Calculated properties

Within DFT-r2SCAN, CaPd4ZnSb2 (R-3m) is found to have a Fermi-level DOS projected onto Ca 3d orbitals (per eV per Ca atom) of 0.29, a Fermi-level DOS projected onto Pd 4d orbitals (per eV per Pd atom) of 0.32, a Fermi-level DOS projected onto Zn 3d orbitals (per eV per Zn atom) of 0.008, a Fermi-level DOS projected onto Sb 5s orbitals (per eV per Sb atom) of 0.049 and a Fermi-level DOS projected onto Sb 5p orbitals (per eV per Sb atom) of 0.70. ScAl3N4 (Cm) was studied in DFT-r2SCAN, where its principal component of the electric field gradient at the scandium site equals -2.33 ×10²¹ V/m², its scandium electric field gradient (EFG) asymmetry parameter equals 0.87, its Sc quadrupolar coupling magnitude equals 12.4 MHz and its highest NQR transition frequency for Sc equals 2.44 MHz. Within r²SCAN+U, Ba3MnTa4O15 (P4/mbm) is found to have an E(VB) − E(VB−1) in the spin channel of the valence-band maximum of 0.00 eV. Within DFT-r2SCAN, Tl3Mg2SnF9 (P-3m1) is found to have an n-type DOS effective mass of 2.6 m_e, an effective conduction band density of states (300 K) of 1.1e+20 per cm³, a spacing of the two lowest CBs of 0.00 eV, a hole effective mass mp* of 11 m_e, a density-of-states mass md* for holes of 11 m_e and a 300 K effective density of valence-band states NV of 8.7e+20 per cm³. Within DFT-r2SCAN, K2Ce(NO3)6 (P2_1/c) is found to have a mean K Bader volume of 20.9 Å^3, a mean Ce Bader volume of 14.8 Å^3, a mean N Bader volume of 5.5 Å^3 and a mean O Bader volume of 14.5 Å^3. Li3Pb2Br7 (Cmc21) was studied in r²SCAN+rVV10, where its V/N equals 28.4 Å^3/atom. Within DFT-r2SCAN, KBrF4 (I4/mcm) is found to have a first-neighbor distance r(Br–F) of 1.92 angstrom and a first-neighbor distance r(K–F) of 2.73 angstrom. Ca2Au5Ga3 (P-4m2) was studied in DFT-r2SCAN, where its interband imaginary permittivity ε″ at 0.5 eV equals 52, its interband imaginary permittivity ε″ at 0.75 eV equals 34, its interband imaginary permittivity ε″ at 1 eV equals 50, its interband imaginary permittivity ε″ at 1.25 eV equals 34, its interband imaginary permittivity ε″ at 1.5 eV equals 22 and its interband imaginary permittivity ε″ at 2 eV equals 13. C13H13Cl4N2OSb (P-1) was studied in r²SCAN+rVV10, where its formation energy relative to the convex hull equals 178 meV atom⁻¹, its atomization energy per atom equals 4.72 eV/atom, its volumetric mass density equals 1.98 g/cm3 and its formation energy with SOC equals -0.279 eV/atom. Within r²SCAN+rVV10, TaMo2Te2Se4 (P3m1) is found to have a ħω_p of 1.29 eV, a root-mean-square Fermi velocity of 3.37 ×10⁵ m/s, a ρ0 × λ of 110 ×10⁻¹⁶ Ω m², a lowest plasma frequency ωp of 0.03 eV, a maximum Drude plasma frequency of 1.58 eV and a product of resistivity and electron mean free path along the most favourable axis of 73.7 ×10⁻¹⁶ Ω m². Bi5In2O12 (C2/m) was studied in DFT-r2SCAN, where its K equals 115 GPa. Within r²SCAN+U+rVV10, CeNiCl6 (P-31m) is found to have a chlorine 3p band centre (filled states only, valence band top at zero) of -1.45 eV.